[r²SCAN+rVV10] one Zr atom on free-standing pristine monolayer InSe, at the transition state for passing through (remark: the highest hop lies on one face, not in the crossing): magnitude of z relative to the sheet midplane = 4.33 Å, Bader charge of Zr = 1.02 e, nearest-neighbour Zr–Se distance = 2.72 Å, ΔE_def(sheet) = 0.57 eV
[r²SCAN+rVV10] Ta3N5 in the amorphous state, reaction Ta-N + H2 → Ta-H + H-N of one molecule with one Ta-N bond, a single bond of length 2.2 Å selected for low TS energy, target Ta bound to 6 N, departing N bound to 4 Ta at 96°, 98° and 160° from the bond (remark: barely checked against measurements; a learned potential made the glass; probably about 0.2 eV too low, to judge by coupled cluster on molecules; the search is unsure in glasses with a metal; the attacked bond doesn't fully break): transition state energy E_TS (referenced to the free gas and pristine glass) = 0.83 eV, activation energy relative to the molecule's lowest-energy state next to the bond = 0.36 eV
[ωB97M-V/C-PCM//B3LYP-D4] cleavage of Si–P in SiF3–PH2 by OH⁻ (aq.), phosphorus-doped Si cluster model, microsolvated by 3 extra waters, 1 mol/L etchant, associative route (remark: this method missed its lab check): relative Gibbs energy of the pre-reactive complex (25 °C, separated reactants as zero) = 39.1 kJ mol⁻¹, G_rel of the 1st intermediate (adduct, T = 25 °C, referenced to separated reactants) = -80.7 kJ mol⁻¹, free energy of the second transition state (Si–P bond breaking) relative to the isolated reactants at 25 °C = -27.9 kJ mol⁻¹, ΔG of the second intermediate vs. separated reactants (bond broken, new group bound to the center, 25 °C) = -40.9 kJ mol⁻¹, ΔG of the product complex vs. separated reactants (25 °C) = -164.4 kJ mol⁻¹
[harmonic transition-state theory on r²SCAN+rVV10//rev-vdW-DF2] SiH2Cl–H bond-breaking step SiH3Cl* → SiH2Cl* + H* on Si-terminated TaSi2(10-12) with 3.9 N(CH3)2 nm⁻² preadsorbed, slab area 1.53 × 10⁻¹⁴ cm² per cell (remark: the same calculation in rev-vdW-DF2 missed its lab check on clean surfaces' barriers; the surface itself rearranges; the layer rearranges into a higher form than its reference, and a lower one may exist; the saddle has no imaginary mode on a rigid slab): common logarithm of the rate constant of the back reaction in s⁻¹ per site, at 300 °C and unit coverages = 6.5
[HSE06] anatase TiO2 (space group I41/amd), Co on Ti's site, net spin 3 μB at charge +2 and 2 μB at charge +1, in a metastable form at charge +1 (remark: the same atoms are lower as another defect; the spin is unsure; the carrier changes its orbital on the way; from an extrapolated curve; such barriers missed their lab check, and real ones can be far lower): ΔE_b for electron capture, q = +2 (classical, from potential energy curves along the configuration coordinate) = 1.13 eV
[r²SCAN] interstitial Si near the interface of SiO2 on Si(001) (model 3), 4.2 Å inward from interface 1 in amorphous SiO2, bonded to 4 O at q = +2 and to 3 O + 1 Si at q = 0 (remark: one site in one model; the defect moves or rebonds away from this site; the same calculation in HSE06 missed its lab check): effective correlation energy U_eff at charge state +1 = 1.02 eV
[DD-PBE0 on HSE06 geometries] baddeleyite (zirconium(IV) oxide), Zr-site Pt, charge -1, spin 1/2, about C1 symmetry, nucleus: O with 2 Zr at 1.99 to 2.07 Å and 1 Pt at 2.28 Å, 2.28 Å from the atom with the most spin (remark: this charge is never the stable one): a_iso(¹⁷O) = -110 MHz, ¹⁷O anisotropic hfi parameter (A∥ − a)/2 = -18.4 MHz, quadrupolar coupling constant χ of oxygen-17 = -3.05 MHz, atomic spin population (Voronoi partitioning) = 0.124 electrons
[HSE06] rhombohedral LaAlO3 (space group R-3c), F on O's site next to a vacancy of La, in its lowest form at each charge (remark: rough, as the host's stress is far from linear; not checked against measurements): charge-state -1 relaxation volume, Fermi level pinned to the valence band edge = -0.3 Å³, relaxation volume in charge state -1 with the Fermi level at the conduction band minimum = 1.1 Å³
[r²SCAN] Pca21 ZrO2 with N replacing 3.12% of the anions and Cl replacing 3.12% of the anions, zero stress, Zr32O60N2Cl2 supercell, single domain, axis 1 ∥ long axis, axis 3 ∥ P (fluorite reference) (remark: not checked against measurements): elastic modulus C11 = 337 GPa, elastic modulus C22 = 360 GPa, elastic modulus C33 = 362 GPa, elastic modulus C23 = 119 GPa, elastic modulus C13 = 91 GPa, elastic modulus C12 = 127 GPa
[binary-encounter-Bethe (BEB) theory on Hartree-Fock orbitals with an ωB97M-V threshold] gaseous IO2, name: iodine dioxide (remark: this method missed its lab check; its ionization threshold is unsure): maximum total electron ionization cross section σ_max = 6.66 Å²
[r²SCAN+rVV10//rev-vdW-DF2] AlH2(Me-amd) adsorbed on Al/Cu-terminated η2-CuAl(001) (axes b < c < a), Me-amd: N,N'-dimethylacetamidinate (remark: the same calculation in rev-vdW-DF2 missed its lab check): ΔE_ads (negative for stable adsorption) = -2.55 eV, formation energy referenced to solid Al and gas-phase CH4, NH3 and H2 = 2.20 eV
[DD-PBE0 on HSE06 geometries] monoclinic HfO2 (space group P21/c), Sr on Hf's site next to Ta on Hf's site, charge -2, spin 1/2, about C1 symmetry, nucleus: Hf with 7 O at 2.04 to 2.25 Å, 3.54 Å from the atom with the most spin: atomic spin population (Voronoi partitioning) = 0.003 electrons
[r²SCAN-D4/SMD//B3LYP-D4] the aqueous cleavage of the Zn-O bond of Zn(OH)(H2O)2-OSn(OH)3 (a cluster model of an oxide of In, Ga, Zn or Sn, such as IGZO or ITO) by HCl, 3 further explicit waters, etchant at 1 mol/L, its parts already together, a path on which the metal first binds the new group (remark: this method missed its lab check; includes the metal's uptake of water; the metal may hold too few waters; forms with a further bridge, which can be much lower, were left out): relative Gibbs energy of the pre-reactive complex (25 °C, separated reactants as zero) = -135.8 kJ mol⁻¹, G_rel of the 1st TS (forming Zn–Cl bond, 25 °C, zero at separated reactants) = -128.8 kJ mol⁻¹, ΔG of the intermediate vs. separated reactants (bond intact, new ligand other than H2O on the metal, 25 °C) = -158.4 kJ mol⁻¹, free energy of the second transition state (Zn–O bond breaking) relative to the isolated reactants at 25 °C = -127.5 kJ mol⁻¹, ΔG of the product complex vs. separated reactants (25 °C) = -157.8 kJ mol⁻¹
[r²SCAN ΔSCF on r²SCAN+rVV10 geometries] Ir(111)-(2×2) with 0.25 ML of O in fcc sites, Cl atom (bonded to Mo; Cl-Mo 2.29 Å) of intact adsorbed MoCl5, adsorbed at a surface density of 0.98 × 10¹⁴ per cm² (remark: its lab check passed, but had no case like this; may be in another magnetic state; at best metastable, as a reacted form is lower; a bond of the surface opens): E_B(Cl 2p3/2) (E_F = 0, calibrated to one experimental line) = 197.05 eV
[PBEsol] CuAl2 (space group I4/mcm), randomly placed Nb atoms on Al sites, 11.9 per 100 lattice sites, or 18% of the Al sites: smallest nearest-neighbour separation between niobium atoms = 2.58 Å, shortest Nb–Cu distance = 2.56 Å, shortest Nb–Al distance = 2.60 Å, smallest nearest-neighbour separation between copper atoms = 2.35 Å, shortest Cu–Al distance = 2.37 Å, smallest nearest-neighbour separation between aluminum atoms = 2.58 Å
[rev-vdW-DF2] Ru(acac)3* on Ru(0001) with 23.9 B* per nm², 1.59 nm² cell, acac: acetylacetonate (remark: the search may have missed a lower arrangement of the layer): smallest bond length between O of the adsorbate and B of the surface = 1.49 Å, smallest bond length between C of the adsorbate and B of the surface = 1.66 Å, d_max(C-C) within the adsorbate = 1.51 Å, longest intra-adsorbate Ru-O bond length = 2.11 Å, longest intra-adsorbate C-O bond length = 1.39 Å, r(Ru–C) within the adsorbate = 2.11 Å